Simulation summary

a shorted capacitor of wurtzite Al0.67Sc0.33N (0001) between Mo(110) electrodes, 8 cation planes thick, ordered alloy with zigzag chains of the rarer cation, bcc Mo strained to fit the film, single domain, with In in place of all the outermost cations at its top interface, polarized away from the top interface, planes counted from the interface that the polarization points away from
functional: r2SCAN+rVV10
remark: not checked against measurements; an interface reacted
Bader charge averaged over the cations in cation plane 1: 0.59 e
Bader charge averaged over the cations in cation plane 2: 2.22 e
Bader charge averaged over the cations in cation plane 3: 2.23 e
Bader charge averaged over the cations in cation plane 4: 2.23 e
Bader charge averaged over the cations in cation plane 5: 2.23 e
Bader charge averaged over the cations in cation plane 6: 2.23 e

shorted MIM capacitor with a wurtzite Al0.86Sc0.14N(0001) dielectric and Ta(111) electrodes, 8 cation planes thick, ordered alloy with zigzag chains of the rarer cation, bcc Ta strained to fit the film, abrupt single-domain model, planes counted from the interface that the polarization points away from
functional: r2SCAN+rVV10
remark: not checked against measurements; an electrode reconstructed
Bader charge averaged over the cations in cation plane 1: 2.31 e
Bader charge averaged over the cations in cation plane 2: 2.32 e
Bader charge averaged over the cations in cation plane 3: 2.32 e
Bader charge averaged over the cations in cation plane 4: 2.32 e
Bader charge averaged over the cations in cation plane 5: 2.32 e
Bader charge averaged over the cations in cation plane 6: 2.32 e

(001)-oriented polar orthorhombic ZrO2 film (space group Pca2_1) between two short-circuited CoAl(110) electrodes, 8 cation planes thick, CsCl-type CoAl strained to fit the film, abrupt single-domain model, polarization counted from cubic fluorite, polarized from bottom to top, with one O moved from the film's outermost layer into the electrode at the bottom interface, one per 80 Å², neutral cell, planes counted from the interface that the polarization points away from
functional: r2SCAN+rVV10
remark: not checked against measurements; the electrode is strained by up to 6.5%
Bader charge averaged over the cations in cation plane 1: 2.50 e
Bader charge averaged over the cations in cation plane 2: 2.67 e
Bader charge averaged over the cations in cation plane 3: 2.68 e
Bader charge averaged over the cations in cation plane 4: 2.68 e
Bader charge averaged over the cations in cation plane 5: 2.68 e
Bader charge averaged over the cations in cation plane 6: 2.68 e

a shorted capacitor of polar (Pca21) Hf0.5Zr0.5O2 (001) between Mo(110) electrodes, 8 cation planes thick, ordered alloy, bcc Mo strained to fit the film, abrupt single-domain model, polarization counted from cubic fluorite, with Ru in place of the metal of the electrode's first plane at its top interface, polarized toward the top interface, planes counted from the interface that the polarization points away from
functional: r2SCAN+rVV10
remark: not checked against measurements; an electrode reconstructed
Bader charge averaged over the cations in cation plane 1: 2.46 e
Bader charge averaged over the cations in cation plane 2: 2.67 e
Bader charge averaged over the cations in cation plane 3: 2.67 e
Bader charge averaged over the cations in cation plane 4: 2.67 e
Bader charge averaged over the cations in cation plane 5: 2.67 e
Bader charge averaged over the cations in cation plane 6: 2.67 e

a shorted capacitor of wurtzite Al0.67Sc0.33N (0001) between Al(111) electrodes, 8 cation planes thick, ordered alloy with zigzag chains of the rarer cation, fcc Al strained to fit the film, abrupt single-domain model, polarized from bottom to top, with one N moved from the film's outermost layer into the electrode at the bottom interface, one per 55 Å², neutral cell, planes counted from the interface that the polarization points away from
functional: r2SCAN+rVV10
remark: not checked against measurements; an electrode reconstructed
Bader charge averaged over the cations in cation plane 1: 1.99 e
Bader charge averaged over the cations in cation plane 2: 2.23 e
Bader charge averaged over the cations in cation plane 3: 2.22 e
Bader charge averaged over the cations in cation plane 4: 2.23 e
Bader charge averaged over the cations in cation plane 5: 2.23 e
Bader charge averaged over the cations in cation plane 6: 2.23 e

TiB2/o-ZrO2/TiB2 stack in short circuit ((001)-oriented Pca2_1 film, B-terminated (0001) electrodes), 8-cation-layer film, TiB2 (AlB2 structure) strained to the film lattice, abrupt monodomain model, polarization referenced to the cubic fluorite phase and pointing from the first layer to the last
functional: r2SCAN+rVV10
remark: not checked against measurements
Bader charge averaged over the cations in cation plane 1: 2.58 e
Bader charge averaged over the cations in cation plane 2: 2.68 e
Bader charge averaged over the cations in cation plane 3: 2.68 e
Bader charge averaged over the cations in cation plane 4: 2.68 e
Bader charge averaged over the cations in cation plane 5: 2.68 e
Bader charge averaged over the cations in cation plane 6: 2.68 e

short-circuited capacitor of tetragonal P42/nmc ZrO2(100) with Ta-terminated TaN(111) electrodes, 8 cation planes thick, clamped to the polar phase's lattice, pseudocubic indices, fourfold axis in the plane along the polar phase's long axis, rock-salt TaN strained to fit the film, abrupt single-domain model, planes counted from an interface, mean of both sides
functional: r2SCAN+rVV10
remark: not checked against measurements; an electrode reconstructed
Bader charge averaged over the cations in cation plane 1: 2.21 e
Bader charge averaged over the cations in cation plane 2: 2.67 e
Bader charge averaged over the cations in cation plane 3: 2.68 e
Bader charge averaged over the cations in cation plane 4: 2.68 e

RuO2/o-Hf0.5Zr0.5O2/RuO2 stack in short circuit ((001)-oriented Pca2_1 film, O-terminated (100) electrodes), 8 cation planes thick, ordered alloy, rutile RuO2 strained to fit the film, abrupt single-domain model, polarization counted from cubic fluorite, with 1/2 O removed and 1/2 F added for each outermost cation at its top interface, polarized away from the top interface, planes counted from the interface that the polarization points away from
functional: r2SCAN+rVV10
remark: not checked against measurements
Bader charge averaged over the cations in cation plane 1: 2.67 e
Bader charge averaged over the cations in cation plane 2: 2.67 e
Bader charge averaged over the cations in cation plane 3: 2.67 e
Bader charge averaged over the cations in cation plane 4: 2.67 e
Bader charge averaged over the cations in cation plane 5: 2.67 e
Bader charge averaged over the cations in cation plane 6: 2.67 e

a shorted capacitor of wurtzite AlN (0001) between WSi2(110) electrodes, 8 cation planes thick, tetragonal WSi2 strained to fit the film, abrupt single-domain model, polarized from bottom to top, with one N vacancy in the outermost layer at the bottom interface, one per 75 Å², neutral cell, planes counted from the interface that the polarization points away from
functional: r2SCAN+rVV10
remark: not checked against measurements; an electrode reconstructed
Bader charge averaged over the cations in cation plane 1: 2.36 e
Bader charge averaged over the cations in cation plane 2: 2.40 e
Bader charge averaged over the cations in cation plane 3: 2.40 e
Bader charge averaged over the cations in cation plane 4: 2.40 e
Bader charge averaged over the cations in cation plane 5: 2.40 e
Bader charge averaged over the cations in cation plane 6: 2.40 e

(0001)-oriented wurtzite Al0.67Sc0.33N between short-circuited titanium-terminated TiN(111) electrodes, 8 cation planes thick, ordered alloy with zigzag chains of the rarer cation, rock-salt TiN strained to fit the film, single domain, with In in place of all the outermost cations at its top interface, polarized toward the top interface, planes counted from the interface that the polarization points away from
functional: r2SCAN+rVV10
remark: not checked against measurements; the electrode is strained by up to 5.6%; an interface reacted
Bader charge averaged over the cations in cation plane 1: 2.14 e
Bader charge averaged over the cations in cation plane 2: 2.23 e
Bader charge averaged over the cations in cation plane 3: 2.23 e
Bader charge averaged over the cations in cation plane 4: 2.23 e
Bader charge averaged over the cations in cation plane 5: 2.22 e
Bader charge averaged over the cations in cation plane 6: 2.23 e

shorted capacitor of tetragonal (P4mm) PbTiO3 (001) on SrO-ended SrRuO3(001) and under SrO-ended SrMoO3(001), 17 cation planes thick, ending in TiO2, cubic perovskite SrRuO3 and cubic perovskite SrMoO3 strained to fit the film, abrupt single-domain model, polarized away from the top interface, planes counted from the interface that the polarization points away from
functional: r2SCAN+rVV10
remark: not checked against measurements
Bader charge averaged over the cations in cation plane 1: 2.29 e
Bader charge averaged over the cations in cation plane 2: 1.43 e
Bader charge averaged over the cations in cation plane 3: 2.30 e
Bader charge averaged over the cations in cation plane 4: 1.43 e
Bader charge averaged over the cations in cation plane 5: 2.30 e
Bader charge averaged over the cations in cation plane 6: 1.43 e

ferroelectric Pca2_1 HfO2(001) film sandwiched between W(110) electrodes under short-circuit conditions, 8 cation planes thick, bcc W strained to fit the film, abrupt single-domain model, polarization counted from cubic fluorite, with 1/2 O removed for each outermost cation at its top interface, polarized away from the top interface, planes counted from the interface that the polarization points away from
functional: r2SCAN+rVV10
remark: not checked against measurements
Bader charge averaged over the cations in cation plane 1: 2.30 e
Bader charge averaged over the cations in cation plane 2: 2.65 e
Bader charge averaged over the cations in cation plane 3: 2.65 e
Bader charge averaged over the cations in cation plane 4: 2.65 e
Bader charge averaged over the cations in cation plane 5: 2.65 e
Bader charge averaged over the cations in cation plane 6: 2.66 e